crystal & functional & h_Mn above the clean-surface top atomic plane [Å] & shift of Mn from its lattice site [Å] & nearest Mn–N separation [Å] & nearest Mn–Ti separation [Å] & atoms-in-molecules (AIM) charge of manganese [e] & ΔM$_{slab}$ [μ_B] \\
\hline
Mn on one Ti site 2.2 Å below the TiN(100) surface & rev-vdW-DF2 & -2.20 & 0.00 & 2.09 & 2.91 & 1.15 & 3.6 \\